Relaxed structures from a DFT study of these cases:
- a Si dangling bond (backed by three N) with added SH near the interface of Si3N4 on the polar faces of GaN
- a Si dangling bond (backed by three N) near the interface of Si3N4 on the polar faces of GaN

They can include metastable forms and reference structures, such as a clean host or a free molecule. Learned potentials proposed many of the starting structures, and made any amorphous part.

A periodic cell (Ga75H21N146SSi50, charge +1, net moment 1 μB), relaxed in r2SCAN:
293
Lattice="11.4786 0 0 -0.4415 11.4701 0 -0.2932 -0.2245 23.9293" pbc="T T T"
H 7.313 10.252 0.03
N 10.177 1.229 0.456
N 0.078 6.617 0.545
N 9.193 4.401 0.695
N 1.702 0.422 0.833
N 7.008 1.956 0.781
N 3.846 2.7 0.848
N 0.781 3.574 0.824
N 6.155 4.97 0.76
N 3.075 5.771 0.838
N 2.185 8.851 0.842
N 10.563 9.63 0.795
N 4.323 11.064 0.795
N 5.286 8.069 0.896
N 8.316 7.339 0.965
N 7.44 10.394 1.019
Ga 8.747 2.487 1.272
Ga 9.251 10.97 1.338
Ga 6.548 0.263 1.446
Ga 0.428 1.676 1.361
Ga 5.702 3.157 1.407
Ga 10.969 4.863 1.43
Ga 4.768 6.252 1.412
Ga 1.818 7.024 1.386
Ga 10.157 7.833 1.362
Ga 0.867 10.181 1.411
Ga 3.387 0.888 1.463
Ga 2.604 4.085 1.467
Ga 7.852 5.543 1.49
Ga 3.936 9.321 1.513
Ga 7.008 8.613 1.585
N 0.37 1.744 3.331
N 8.805 2.504 3.271
N 10.977 4.833 3.34
N 10.12 7.846 3.31
N 9.234 10.938 3.303
N 6.544 0.196 3.395
N 3.483 0.945 3.405
N 5.664 3.258 3.362
N 2.581 4.006 3.403
N 7.883 5.545 3.396
N 4.824 6.314 3.377
N 1.707 7.089 3.354
N 3.921 9.36 3.422
N 0.828 10.124 3.37
N 7.011 8.613 3.477
Ga 1.693 0.454 3.997
Ga 10.106 1.24 3.994
Ga 7.018 1.995 3.964
Ga 3.909 2.733 4.026
Ga 0.816 3.51 4
Ga 9.222 4.266 3.991
Ga 6.105 5.026 4.025
Ga 3.036 5.806 3.992
Ga -0.038 6.602 4.021
Ga 8.362 7.335 4.024
Ga 2.133 8.862 4.033
Ga 10.543 9.649 3.984
Ga 7.466 10.431 4.013
Ga 5.237 8.078 4.067
Ga 4.354 11.157 4.059
N 7.01 1.994 5.928
N 0.815 3.517 5.949
N 9.222 4.281 5.932
N 3.026 5.812 5.947
N 10.534 9.655 5.935
N 1.691 0.465 5.961
N 10.1 1.231 5.95
N 3.903 2.749 5.971
N 6.114 5.039 5.96
N -0.059 6.59 5.96
N 8.349 7.352 5.956
N 5.228 8.1 5.993
N 2.133 8.882 5.973
N 7.458 10.423 5.957
N 4.344 11.167 5.997
Ga 6.561 0.215 6.595
Ga 3.448 0.975 6.623
Ga 0.385 1.74 6.625
Ga 8.768 2.498 6.579
Ga 5.671 3.25 6.59
Ga 2.581 4.032 6.6
Ga 10.987 4.795 6.588
Ga 7.886 5.56 6.556
Ga 4.784 6.306 6.605
Ga 1.719 7.093 6.598
Ga 10.108 7.886 6.598
Ga 7.005 8.633 6.573
Ga 3.897 9.379 6.613
Ga 0.813 10.16 6.624
Ga 9.22 10.92 6.607
N 8.761 2.509 8.524
N 5.656 3.25 8.537
N 10.996 4.805 8.535
N 7.877 5.58 8.487
N 4.781 6.303 8.546
N 1.721 7.103 8.536
N 10.107 7.921 8.541
N 6.989 8.642 8.511
N 3.886 9.371 8.548
N 6.541 0.205 8.55
N 3.439 0.985 8.576
N 0.391 1.743 8.593
N 2.575 4.037 8.553
N 0.817 10.165 8.591
N 9.213 10.924 8.562
Ga 9.205 4.316 9.105
Ga 6.124 5.032 9.14
Ga -0.053 6.619 9.123
Ga 8.329 7.372 9.102
Ga 5.226 8.098 9.136
Ga 10.089 1.242 9.186
Ga 6.991 1.993 9.16
Ga 3.883 2.77 9.22
Ga 0.837 3.529 9.239
Ga 3.009 5.811 9.209
Ga 2.131 8.874 9.224
Ga 7.44 10.411 9.174
Ga 4.309 11.156 9.166
Ga 1.702 0.458 9.289
Ga 10.544 9.697 9.274
N 9.197 4.362 11.024
N -0.061 6.664 11.038
N 8.33 7.405 11.013
N 10.066 1.261 11.124
N 6.988 1.98 11.115
N 6.134 5.004 11.085
N 5.228 8.067 11.071
N 7.419 10.415 11.141
N 4.257 11.114 11.1
N 3.866 2.788 11.18
N 0.828 3.55 11.232
N 2.997 5.817 11.161
N 2.135 8.853 11.183
N 1.704 0.45 11.276
N 10.548 9.766 11.302
Ga 10.963 4.891 11.609
Ga 6.464 0.183 11.67
Ga 8.766 2.581 11.654
Ga 5.659 3.231 11.724
Ga 7.864 5.644 11.673
Ga 4.797 6.268 11.698
Ga 10.081 7.921 11.696
Ga 6.98 8.61 11.684
Ga 1.667 7.072 11.814
Ga 3.919 9.304 11.751
Ga 9.119 11.02 11.844
Ga 3.477 0.988 11.859
Ga 0.343 1.743 11.861
Ga 2.579 4.085 11.976
Ga 0.917 10.124 12.009
H 3.756 1.16 13.45
H 0.216 1.613 13.405
N 6.072 0.044 13.494
N 8.947 2.969 13.498
N 10.814 5.225 13.534
N 8.104 5.799 13.577
N 5.032 6.095 13.594
N 9.981 7.854 13.59
N 6.95 8.292 13.573
N 1.382 7.136 13.742
N 5.537 3.124 13.768
N 4.035 8.676 13.758
N 9.003 0.025 13.909
N 2.9 4.356 13.891
H 6.5 3.382 14.016
H 0.009 4.579 13.97
Si 9.18 4.591 13.992
N 1.56 9.824 13.975
Si 8.384 7.446 14.097
H 4.243 9.611 14.142
Si -0.248 6.865 14.226
Si 5.474 7.611 14.186
Si 4.55 4.629 14.318
Si 5.553 1.366 14.509
H 0.574 2.784 14.493
Si 2.359 8.335 14.495
H 9.288 10.989 14.465
Si 6.921 11.247 14.559
Si 8.824 1.748 14.668
N 7.229 1.439 15.224
N 0.587 3.502 15.224
Si 0.891 10.62 15.259
Si 2.177 4.078 15.438
N 1.517 0.834 15.509
N 9.282 4.365 15.65
N 10.659 10.676 15.667
N 8.435 7.951 15.786
N 6.483 10.238 15.826
N 4.612 0.517 15.865
N 10.091 1.861 15.872
N 5.673 7.675 15.918
N 3.265 2.846 15.971
N 4.841 4.713 16.005
N 11.01 6.819 15.975
Si 10.617 3.47 16.148
H 9.183 5.197 16.208
N 2.747 8 16.195
Si -0.109 0.834 16.26
Si 3.004 1.24 16.283
Si 7.011 8.706 16.346
S 6.779 5.254 16.5
H 7.115 3.965 16.654
N 1.874 5.292 16.757
Si 9.735 7.647 16.852
Si 4.31 7.798 16.898
N 1.252 10.02 16.902
Si 5.202 10.878 16.866
H 6.248 2.049 17.066
Si 4.445 3.448 17.058
Si 0.306 5.806 17.185
Si -0.399 10.225 17.29
N 4.227 9.542 17.497
N 10.936 4.221 17.626
Si 2.494 9.16 17.58
N 5.574 2.384 17.756
N 10.197 8.972 17.915
N -0.146 0.354 17.994
N 2.628 1.244 17.96
N 9.238 6.468 17.997
N 7.186 9.028 18.022
N 6.809 0.204 18.121
Si 2.849 5.415 18.198
N 4.112 6.591 18.18
H 2.047 0.487 18.281
Si 7.76 5.742 18.307
N 3.459 3.886 18.373
N 0.256 6.87 18.581
H 8.657 2.022 18.723
Si 7.417 10.545 18.824
Si 2.604 2.58 19.013
Si 9.908 3.839 18.996
Si 5.853 1.275 19.137
N 9.567 2.17 19.154
N 8.215 4.369 19.207
N 6.8 6.715 19.279
N 2.059 8.775 19.316
Si 10.401 0.714 19.436
Si 10.279 6.469 19.363
Si 6.549 8.355 19.459
N 9.003 10.748 19.51
Si 5.123 6.424 19.621
Si 10.012 9.307 19.606
N 2.096 5.639 19.81
N 4.946 -0.083 19.942
N 1.139 2.898 19.93
Si 1.388 7.229 19.852
N 10.667 4.938 20.075
N 5.457 4.809 20.211
N 5.021 8.09 20.237
N 3.689 2.243 20.269
N 9.552 7.765 20.274
N 6.748 9.87 20.269
N 6.339 2.418 20.388
Si 7.079 3.974 20.416
N 2.094 0.236 20.537
Si 0.858 4.54 20.481
N -0.093 9.782 20.6
Si 1.689 9.986 20.576
Si 4.837 3.312 20.786
Si 4.782 9.76 20.789
Si 3.733 0.649 20.85
Si 1.101 1.528 21.095
H -0.443 10.6 21.125
N 10.972 0.883 21.185
N 0.632 7.323 21.514
H 0.187 8.245 21.545
N 3.136 9.859 21.667
Si 8.915 7.517 21.799
Si 7.224 10.182 21.9
N 7.398 4.305 22.14
N 8.346 0.322 22.19
N 0.737 4.789 22.226
N 4.529 3.611 22.446
N 8.13 8.798 22.419
N 5.532 10.161 22.378
N 4.057 0.892 22.513
Si 9.805 1.252 22.531
N 1.675 2.275 22.543
N 10.126 3.028 22.527
N 9.576 6.064 22.453
H 7.569 0.841 22.623
H 5.518 6.098 22.553
Si -0.102 6.205 22.677
Si 8.974 4.365 22.862
Si 5.801 4.699 22.945
Si 0.394 3.336 23.036
Si 4.047 10.793 22.982
Si 3.427 2.377 23.058
H 10.25 9.437 23.705
H 5.03 7.907 23.806
H 1.958 8.637 23.751
H 7.897 7.229 23.892

A periodic cell (Ga75H21N146SSi50, charge +2), relaxed in HSE06:
293
Lattice="11.4786 0 0 -0.4415 11.4701 0 -0.2932 -0.2245 23.9293" pbc="T T T"
H 7.327 10.249 0.033
N 10.174 1.225 0.456
N 0.071 6.617 0.547
N 9.19 4.401 0.69
N 7.007 1.953 0.797
N 3.844 2.697 0.848
N 0.778 3.573 0.821
N 6.157 4.969 0.758
N 10.563 9.63 0.812
N 4.325 11.056 0.789
N 1.702 0.421 0.852
N 3.072 5.769 0.856
N 5.287 8.066 0.909
N 2.184 8.85 0.856
N 8.318 7.343 0.971
N 7.442 10.39 1.021
Ga 8.745 2.485 1.279
Ga 0.428 1.675 1.367
Ga 5.701 3.157 1.413
Ga 10.967 4.86 1.431
Ga 4.766 6.25 1.423
Ga 1.816 7.024 1.395
Ga 10.155 7.835 1.379
Ga 0.866 10.181 1.428
Ga 9.251 10.967 1.352
Ga 6.55 0.258 1.453
Ga 3.389 0.885 1.469
Ga 2.603 4.081 1.474
Ga 7.853 5.546 1.492
Ga 3.936 9.319 1.523
Ga 7.009 8.612 1.597
N 0.369 1.746 3.337
N 8.807 2.505 3.277
N 10.978 4.833 3.341
N 10.121 7.846 3.324
N 9.235 10.94 3.315
N 6.546 0.195 3.402
N 3.488 0.945 3.411
N 5.665 3.259 3.367
N 2.581 4.004 3.409
N 7.885 5.545 3.399
N 4.826 6.313 3.386
N 1.707 7.089 3.363
N 3.923 9.361 3.431
N 0.83 10.125 3.385
N 7.013 8.614 3.488
Ga 1.695 0.456 4.002
Ga 10.108 1.242 4.002
Ga 7.019 1.996 3.967
Ga 3.911 2.734 4.032
Ga 0.817 3.511 4.006
Ga 9.223 4.267 3.996
Ga 6.108 5.026 4.032
Ga 3.037 5.805 3.997
Ga -0.037 6.601 4.029
Ga 8.363 7.334 4.032
Ga 2.135 8.862 4.042
Ga 10.545 9.65 3.995
Ga 7.467 10.432 4.023
Ga 5.238 8.078 4.075
Ga 4.357 11.158 4.067
N 7.013 1.996 5.934
N 9.225 4.284 5.94
N 10.537 9.658 5.946
N 1.695 0.469 5.969
N 10.104 1.234 5.959
N 3.907 2.752 5.98
N 0.819 3.52 5.957
N 6.119 5.04 5.969
N 3.029 5.814 5.954
N -0.055 6.591 5.97
N 8.351 7.353 5.966
N 5.231 8.101 6.002
N 2.137 8.883 5.983
N 7.461 10.425 5.967
N 4.348 11.169 6.007
Ga 6.564 0.218 6.6
Ga 3.452 0.978 6.628
Ga 0.389 1.744 6.63
Ga 8.771 2.501 6.582
Ga 5.675 3.252 6.594
Ga 2.585 4.035 6.604
Ga 10.991 4.797 6.594
Ga 7.89 5.561 6.563
Ga 4.787 6.308 6.608
Ga 1.723 7.094 6.603
Ga 10.112 7.888 6.601
Ga 7.008 8.635 6.577
Ga 3.901 9.38 6.619
Ga 0.818 10.164 6.626
Ga 9.223 10.924 6.612
N 8.765 2.512 8.532
N 5.661 3.253 8.548
N 11.002 4.808 8.546
N 7.883 5.582 8.498
N 1.728 7.105 8.546
N 10.113 7.924 8.548
N 6.992 8.645 8.52
N 6.546 0.209 8.56
N 3.445 0.989 8.587
N 0.396 1.749 8.604
N 2.582 4.043 8.564
N 4.785 6.306 8.555
N 3.893 9.374 8.559
N 0.824 10.171 8.598
N 9.217 10.93 8.571
Ga 9.211 4.317 9.107
Ga 6.128 5.037 9.14
Ga -0.048 6.624 9.124
Ga 8.334 7.378 9.101
Ga 5.231 8.098 9.14
Ga 10.094 1.248 9.188
Ga 6.997 1.996 9.162
Ga 3.888 2.774 9.221
Ga 0.845 3.534 9.242
Ga 3.017 5.817 9.216
Ga 2.135 8.879 9.223
Ga 7.444 10.414 9.174
Ga 4.316 11.16 9.169
Ga 1.708 0.464 9.291
Ga 10.551 9.701 9.269
N 9.207 4.361 11.033
N -0.056 6.67 11.043
N 8.335 7.414 11.016
N 10.072 1.27 11.134
N 6.994 1.984 11.127
N 6.14 5.008 11.093
N 5.232 8.063 11.085
N 7.426 10.417 11.148
N 4.266 11.115 11.11
N 3.872 2.796 11.196
N 0.845 3.562 11.248
N 3.009 5.828 11.181
N 2.14 8.861 11.188
N 1.715 0.459 11.287
N 10.557 9.773 11.303
Ga 10.972 4.898 11.603
Ga 6.473 0.185 11.673
Ga 8.771 2.586 11.662
Ga 5.665 3.237 11.712
Ga 7.876 5.65 11.656
Ga 4.81 6.265 11.716
Ga 10.087 7.929 11.689
Ga 6.982 8.614 11.684
Ga 3.923 9.303 11.745
Ga 1.67 7.085 11.814
Ga 9.13 11.021 11.825
Ga 3.491 0.99 11.857
Ga 0.353 1.752 11.86
Ga 2.597 4.101 11.977
Ga 0.923 10.134 12.005
H 0.217 1.633 13.414
N 6.083 0.049 13.501
H 3.797 1.178 13.466
N 8.931 2.98 13.521
N 10.822 5.232 13.538
N 8.121 5.808 13.556
N 5.063 6.065 13.634
N 9.981 7.864 13.587
N 6.942 8.289 13.58
N 1.377 7.155 13.746
N 5.551 3.118 13.792
N 4.038 8.657 13.769
N 9.003 0.029 13.927
N 2.932 4.385 13.945
H 6.53 3.351 13.989
H 0.019 4.593 13.968
Si 9.192 4.604 13.978
N 1.575 9.846 13.983
Si 8.385 7.449 14.078
H 4.258 9.591 14.143
Si -0.251 6.878 14.217
Si 5.476 7.6 14.197
Si 4.592 4.597 14.344
Si 5.555 1.359 14.512
H 0.57 2.795 14.495
Si 2.356 8.351 14.496
H 9.298 11.001 14.472
Si 6.922 11.245 14.571
Si 8.83 1.734 14.666
N 7.233 1.436 15.239
N 0.588 3.507 15.231
Si 0.92 10.657 15.266
N 1.543 0.877 15.521
Si 2.164 4.098 15.455
N 9.274 4.427 15.661
N 10.686 10.714 15.659
N 8.421 7.938 15.77
N 6.457 10.223 15.822
N 4.62 0.549 15.882
N 10.091 1.881 15.874
N 5.679 7.62 15.941
N 3.34 2.929 15.984
N 10.997 6.817 15.967
Si 10.604 3.486 16.138
N 5.139 4.675 16.106
H 9.36 5.31 16.142
S 6.766 5 16.218
N 2.738 8.01 16.197
Si -0.094 0.861 16.268
Si 3.031 1.3 16.284
Si 7 8.693 16.336
H 7.227 3.747 16.381
N 1.857 5.295 16.766
Si 9.722 7.654 16.833
Si 4.299 7.808 16.902
N 1.257 10.047 16.906
Si 5.201 10.882 16.876
H 6.237 2.027 17.093
Si 4.473 3.447 17.145
Si 0.28 5.81 17.184
Si -0.4 10.238 17.281
N 4.222 9.537 17.498
N 10.922 4.227 17.619
Si 2.482 9.16 17.578
N 5.587 2.373 17.799
N 2.617 1.302 17.946
N 9.171 6.434 17.928
N 10.185 8.975 17.888
N -0.15 0.361 17.994
N 7.197 9.033 18.005
N 6.795 0.196 18.128
H 2.03 0.536 18.238
Si 2.797 5.428 18.222
Si 7.7 5.691 18.221
N 4.057 6.589 18.169
N 3.454 3.915 18.407
N 0.183 6.866 18.574
H 8.642 2.001 18.718
Si 7.409 10.537 18.823
Si 2.594 2.596 19.04
Si 9.88 3.826 18.972
N 9.55 2.163 19.141
N 8.163 4.35 19.141
N 6.693 6.69 19.07
Si 5.85 1.257 19.17
Si 10.2 6.443 19.331
N 2.029 8.76 19.302
Si 10.395 0.712 19.44
Si 6.538 8.332 19.411
N 8.993 10.745 19.496
Si 5.078 6.409 19.595
Si 9.989 9.298 19.582
N 2.027 5.649 19.801
Si 1.318 7.235 19.847
N 4.945 -0.09 19.945
N 1.122 2.907 19.934
N 10.604 4.926 20.065
N 5.448 4.808 20.213
N 9.48 7.75 20.229
N 5.039 8.059 20.232
N 3.689 2.232 20.273
N 6.74 9.838 20.257
N 6.335 2.417 20.401
Si 7.062 3.975 20.409
N 2.079 0.234 20.518
Si 0.803 4.542 20.481
N -0.113 9.772 20.574
Si 1.674 9.982 20.557
Si 4.834 3.301 20.803
Si 4.789 9.747 20.783
Si 3.72 0.626 20.854
Si 1.093 1.527 21.096
H -0.464 10.586 21.101
N 10.964 0.878 21.181
N 0.582 7.326 21.505
H 0.147 8.25 21.544
N 3.135 9.871 21.636
Si 8.918 7.517 21.795
Si 7.224 10.168 21.891
N 7.399 4.316 22.121
N 8.345 0.307 22.187
N 0.703 4.789 22.217
N 9.565 6.067 22.45
N 8.139 8.795 22.411
N 5.529 10.149 22.365
N 4.043 0.882 22.512
Si 9.799 1.243 22.542
N 1.669 2.276 22.538
N 10.119 3.019 22.527
N 4.526 3.603 22.453
H 5.503 6.088 22.545
H 7.565 0.825 22.611
Si -0.125 6.205 22.686
Si 8.971 4.36 22.862
Si 5.797 4.696 22.947
Si 0.382 3.332 23.037
Si 4.049 10.789 22.979
Si 3.42 2.37 23.062
H 10.25 9.435 23.725
H 5.032 7.903 23.822
H 1.954 8.64 23.767
H 7.909 7.237 23.9

A periodic cell (Ga75H21N146SSi50, charge +1, net moment 1 μB), relaxed in HSE06:
293
Lattice="11.4786 0 0 -0.4415 11.4701 0 -0.2932 -0.2245 23.9293" pbc="T T T"
H 7.252 10.293 0.027
N 10.162 1.231 0.461
N 0.029 6.633 0.546
N 9.188 4.404 0.695
N 6.999 1.963 0.822
N 3.847 2.713 0.848
N 6.132 4.979 0.786
N 2.168 8.858 0.845
N 10.54 9.638 0.796
N 4.31 11.084 0.783
N 1.689 0.432 0.869
N 0.764 3.564 0.854
N 3.059 5.776 0.895
N 8.306 7.357 0.934
N 5.266 8.077 0.909
N 7.42 10.4 1.015
Ga 8.741 2.501 1.267
Ga 9.232 10.97 1.329
Ga 0.407 1.679 1.375
Ga 5.695 3.168 1.425
Ga 10.954 4.877 1.425
Ga 4.753 6.263 1.432
Ga 1.782 7.03 1.373
Ga 10.135 7.842 1.357
Ga 0.842 10.182 1.402
Ga 6.533 0.268 1.458
Ga 3.38 0.9 1.461
Ga 2.587 4.082 1.476
Ga 7.85 5.563 1.467
Ga 3.918 9.336 1.503
Ga 7 8.613 1.569
N 8.798 2.508 3.281
N 10.967 4.836 3.345
N 10.104 7.849 3.319
N 9.218 10.939 3.307
N 6.533 0.196 3.411
N 3.477 0.948 3.414
N 0.354 1.743 3.35
N 5.654 3.261 3.383
N 2.571 4.001 3.419
N 7.876 5.552 3.387
N 4.816 6.32 3.399
N 1.69 7.092 3.36
N 3.91 9.366 3.423
N 0.813 10.124 3.375
N 7.002 8.614 3.473
Ga 1.683 0.452 3.99
Ga 10.09 1.238 3.997
Ga 7.013 1.996 3.963
Ga 3.901 2.734 4.035
Ga 0.801 3.513 4
Ga 9.211 4.271 3.986
Ga 6.103 5.032 4.025
Ga 3.023 5.809 3.983
Ga -0.054 6.605 4.02
Ga 8.351 7.338 4.022
Ga 2.122 8.863 4.026
Ga 10.528 9.648 3.98
Ga 7.455 10.428 4.013
Ga 5.229 8.086 4.066
Ga 4.344 11.158 4.063
N 7.005 1.99 5.937
N 9.212 4.28 5.938
N 10.522 9.651 5.941
N 1.687 0.46 5.97
N 10.088 1.225 5.962
N 3.899 2.743 5.991
N 0.805 3.516 5.957
N 6.113 5.037 5.967
N 3.019 5.809 5.952
N -0.07 6.588 5.967
N 8.339 7.349 5.964
N 5.225 8.1 6.002
N 2.129 8.879 5.977
N 7.451 10.417 5.966
N 4.342 11.162 6.012
Ga 6.561 0.212 6.599
Ga 3.445 0.966 6.624
Ga 0.374 1.737 6.612
Ga 8.761 2.498 6.583
Ga 5.674 3.249 6.587
Ga 2.572 4.029 6.593
Ga 10.975 4.795 6.587
Ga 7.881 5.559 6.563
Ga 4.781 6.303 6.598
Ga 1.708 7.088 6.59
Ga 10.098 7.882 6.602
Ga 7.002 8.63 6.583
Ga 3.891 9.373 6.615
Ga 0.802 10.15 6.613
Ga 9.21 10.913 6.613
N 8.755 2.506 8.538
N 5.666 3.246 8.544
N 10.988 4.799 8.54
N 7.874 5.574 8.502
N 4.784 6.294 8.549
N 1.711 7.096 8.534
N 6.992 8.637 8.531
N 6.547 0.203 8.568
N 3.445 0.965 8.603
N 0.379 1.735 8.588
N 2.571 4.026 8.558
N 10.101 7.91 8.553
N 3.888 9.363 8.563
N 0.803 10.147 8.589
N 9.204 10.912 8.578
Ga 9.2 4.312 9.12
Ga -0.061 6.609 9.133
Ga 8.329 7.36 9.123
Ga 5.233 8.085 9.139
Ga 1.678 0.441 9.244
Ga 10.078 1.232 9.184
Ga 6.993 1.99 9.182
Ga 3.899 2.77 9.185
Ga 0.822 3.521 9.226
Ga 6.127 5.027 9.154
Ga 3.007 5.811 9.189
Ga 2.124 8.863 9.216
Ga 7.436 10.405 9.201
Ga 4.335 11.136 9.166
Ga 10.533 9.68 9.285
N 9.193 4.356 11.043
N 8.336 7.385 11.039
N 10.059 1.244 11.122
N 6.994 1.98 11.15
N 6.135 4.992 11.11
N 2.998 5.809 11.136
N -0.067 6.647 11.053
N 5.24 8.055 11.078
N 4.297 11.093 11.146
N 3.897 2.762 11.174
N 0.816 3.53 11.223
N 2.134 8.842 11.177
N 7.408 10.412 11.183
N 1.693 0.422 11.256
N 10.539 9.75 11.325
Ga 3.466 0.961 11.621
Ga 10.954 4.88 11.641
Ga 8.782 2.576 11.675
Ga 7.869 5.631 11.722
Ga 4.79 6.258 11.692
Ga 10.08 7.9 11.737
Ga 6.995 8.592 11.711
Ga 3.915 9.266 11.746
Ga 6.491 0.198 11.754
Ga 0.33 1.726 11.841
Ga 5.681 3.233 11.777
Ga 1.663 7.056 11.811
Ga 2.577 4.066 11.897
Ga 9.114 11.014 11.873
Ga 0.905 10.093 12.013
H 0.221 1.502 13.385
H 3.745 1.19 13.542
N 9.014 2.951 13.513
N 6.112 0.24 13.611
N 10.811 5.211 13.572
N 8.089 5.761 13.639
N 4.997 6.108 13.592
N 9.986 7.816 13.634
N 6.977 8.257 13.592
N 1.393 7.136 13.733
N 4.043 8.689 13.728
N 2.933 4.267 13.761
N 8.984 0.053 13.919
N 5.492 3.11 13.867
H -0.003 4.544 13.993
N 1.552 9.82 13.962
Si 9.185 4.573 14.063
H 4.248 9.604 14.147
H 6.462 3.207 14.181
Si 8.395 7.405 14.158
Si 5.482 7.617 14.176
Si 4.523 4.654 14.312
Si -0.225 6.84 14.266
Si 5.029 1.328 14.401
H 0.464 2.647 14.47
Si 2.369 8.338 14.477
H 9.233 10.982 14.484
Si 7.356 -0.1 14.707
Si 9.001 1.756 14.704
N 0.569 3.42 15.126
Si 2.174 3.929 15.241
Si 0.861 10.563 15.269
N 1.497 0.77 15.525
N 7.494 1.462 15.478
N 9.282 4.307 15.714
N 10.645 10.626 15.71
N 3.329 2.662 15.779
N 10.199 1.853 15.927
N 5.66 7.717 15.877
N 8.46 7.873 15.867
N 6.533 10.227 15.892
N 4.591 0.467 15.953
N 4.576 4.779 16.037
N -0.391 6.801 16.017
Si 10.675 3.478 16.193
N 2.79 8.047 16.162
Si -0.087 0.774 16.321
Si 2.938 1.146 16.351
H 8.853 4.95 16.364
N 1.925 5.258 16.381
Si 7.025 8.64 16.399
H 7.491 1.538 16.488
Si 4.433 3.288 16.934
Si 9.802 7.576 16.912
Si 4.354 7.931 16.894
N 1.272 10.009 16.907
Si 5.231 10.849 16.926
Si 3.401 5.397 17.199
Si 0.487 5.77 17.165
S 6.784 5.544 17.275
Si -0.375 10.177 17.326
N 4.222 9.572 17.535
N -0.363 4.209 17.643
Si 2.491 9.146 17.616
H 6.64 4.292 17.742
N 5.503 2.267 17.759
N -0.127 0.296 18.036
N 2.505 1.375 17.969
N 10.286 8.906 17.965
N 9.5 6.432 18.136
N 4.011 6.703 18.096
N 7.074 8.786 18.121
N 6.835 0.113 18.152
N 3.462 3.99 18.179
H 1.897 0.672 18.363
N 0.663 6.776 18.585
Si 8.072 5.933 18.851
Si 7.37 10.36 18.873
Si 2.652 2.737 18.982
Si 5.896 1.234 19.137
N 9.705 2.209 19.135
Si 10.162 3.879 19.107
H 8.706 2.213 19.294
Si 10.386 0.671 19.45
Si 10.649 6.547 19.415
N 2.128 8.852 19.352
N 8.486 4.427 19.523
N 8.974 10.677 19.512
Si 6.514 8.12 19.688
Si 10.108 9.297 19.664
Si 4.291 6.28 19.824
N 4.98 -0.063 19.962
N 1.282 3.029 20.003
Si 1.647 7.264 19.952
N 11.018 5.013 20.096
N 3.78 2.314 20.174
N 5.434 4.914 20.196
N 7.517 6.857 20.215
N 6.398 2.515 20.263
N 2.601 5.853 20.3
N 4.911 7.921 20.253
N 6.643 9.749 20.305
N 9.916 7.779 20.354
N 2.145 0.316 20.528
Si 7.127 4.078 20.482
N -0.017 9.889 20.596
Si 1.727 10.063 20.591
Si 1.17 4.664 20.661
Si 3.776 0.738 20.817
Si 4.893 3.377 20.757
Si 4.787 9.729 20.805
Si 1.136 1.591 21.091
H -0.373 10.694 21.127
N 11.002 0.905 21.179
Si 8.698 7.362 21.476
H 0.178 8.216 21.503
N 0.716 7.352 21.551
N 3.152 9.878 21.675
Si 7.264 10.084 21.911
N 8.374 0.274 22.165
N 7.357 4.278 22.209
N 8.185 8.726 22.318
N 4.542 3.615 22.424
N 0.797 4.829 22.361
N 9.548 6.013 22.364
N 5.538 10.14 22.396
N 4.09 0.93 22.487
Si 9.818 1.244 22.534
N 10.133 3.025 22.534
H 7.587 0.787 22.576
N 1.687 2.299 22.563
H 5.498 6.105 22.582
Si -0.161 6.228 22.654
Si 8.979 4.384 22.852
Si 5.787 4.71 22.972
Si 4.063 10.818 22.964
Si 3.44 2.397 23.058
Si 0.389 3.348 23.065
H 10.183 9.4 23.707
H 5.011 7.902 23.821
H 1.932 8.636 23.755
H 7.959 7.29 23.855
